{"compound": "ScTlSSe", "space_group": "P-6m2", "method": "SevenNet-l3i5 (machine-learned potential)", "lowest Γ-point phonon frequency excluding acoustic modes (imaginary reported as negative) [cm⁻¹]": 27.84}
{"compound": "LiBiCl6", "space_group": "P312, no. 149", "method": "PET-MAD-S 1.6 (machine-learned potential)", "lowest Γ-point phonon frequency excluding acoustic modes (imaginary reported as negative) [cm⁻¹]": 58.21}
{"compound": "ZrTiO4", "space_group": "C2", "system": "+3% biaxial strain in the (001) plane", "method": "r2SCAN", "lowest Γ-point phonon frequency excluding acoustic modes (imaginary reported as negative) [cm⁻¹]": 144.4}
{"compound": "IF3", "space_group": "Cmc21, no. 36", "system": "under 4 GPa pressure", "method": "LDA", "remark": "doubtful: it relaxed to a cell whose proportions differ from the given one's by over 8%", "lowest Γ-point phonon frequency excluding acoustic modes (imaginary reported as negative) [cm⁻¹]": 104.0}
{"compound": "AuCrSe2", "space_group": "R3m, no. 160", "method": "r2SCAN", "lowest Γ-point phonon frequency excluding acoustic modes (imaginary reported as negative) [cm⁻¹]": -42.29}
{"compound": "BiTeF", "space_group": "P63mc, no. 186", "system": "+2% isotropic strain within the (0001) plane", "method": "PET-MAD-S 1.6 (machine-learned potential)", "lowest Γ-point phonon frequency excluding acoustic modes (imaginary reported as negative) [cm⁻¹]": 10.92}
{"compound": "CdLa2SiO6", "space_group": "R-3, no. 148", "system": "fixed MgLa2SiO6 cell", "method": "PBEsol", "lowest Γ-point phonon frequency excluding acoustic modes (imaginary reported as negative) [cm⁻¹]": -56.98, "mean high-frequency relative permittivity": 4.936, "directionally averaged long-wavelength refractive index": 2.222, "ne − no": -0.066}
{"compound": "VSe", "space_group": "P63/mmc, no. 194", "system": "-2.4% isotropic strain within the (0001) plane", "method": "r2SCAN", "remark": "not the ground state; doubtful", "lowest Γ-point phonon frequency excluding acoustic modes (imaginary reported as negative) [cm⁻¹]": 159.3}